[transition-state theory on r2SCAN+rVV10] bare W(110), MoO2Br2 adsorbed on a full inhibitor layer of (dimethylamino)trimethylsilane (bound by SiMe3(NMe2) → SiC5H14N* + ½ H2; 2.0 per nm²), less one molecule per cell,, 1.48 nm² cell (remark: not checked against measurements; with estimated vibrations): Arrhenius activation energy Ea,des for desorption of the intact molecule, T = 400 °C = 5.01 eV, log10 of the pre-exponential for desorption of the adsorbed molecule without reaction, in s⁻¹, at 400 °C = 19.1, log10(k_des/s⁻¹) for molecular desorption at 250 °C = -29.2, log10(k_des/s⁻¹) for molecular desorption at 400 °C = -18.4, log10(k_des/s⁻¹) for molecular desorption at 550 °C = -11.6
[HSE06-D3(BJ)//r2SCAN+rVV10] hydroxylated m-ZrO₂(1̄11) with 4.5 × 10¹⁴ bridging OH/cm², reaction O-H* + MoO2(acac)2 → O-MoO2(acac)* + Hacac (MoO2(acac)2 = bis(acetylacetonato)dioxomolybdenum), 1.33 nm² surface unit cell (remark: r2SCAN+rVV10 missed its lab check on barriers): ΔE‡ relative to the separated reactants = -1.32 eV
[transition-state theory on rev-vdW-DF2//r2SCAN+rVV10] clean (110) surface of copper, reaction MoCl5 → MoCl5* (between the inhibitors) at a full inhibitor layer of butanethiol (bound by BuSH → C4H9S* + ½ H2; 5.6 per nm²), less one molecule per cell,, surface cell area 1.08 nm², p = 10 Pa (remark: not checked against measurements; from a constrained structure, not a true saddle; the adsorbed precursor is ionized, so this holds only at about one per cell; the inhibitors move aside, over an unknown barrier; the top may be a constrained point on the way into the layer; with estimated vibrations): log10 k_fwd (k_fwd in s⁻¹, adsorbed reactant) at 400 °C = 8.2
[optB88-vdW//r2SCAN+rVV10] methylated amorphous SiO2 (a model of SiOCH), with 2.8 Si-CH3 and 1.4 OH per nm², bis(1-dimethylamino-2-propoxo)copper adsorbed on a full inhibitor layer of (dimethylamino)trimethylsilane (bound by SiMe3(NMe2) + H* → SiC3H9* + C2H7N; 0.7 per nm²), 1.45 nm² cell (remark: not checked against measurements; one patch of a glass that a learned potential made; the slab may have a lower form): adsorption energy of the intact molecule, negative when bound = -1.21 eV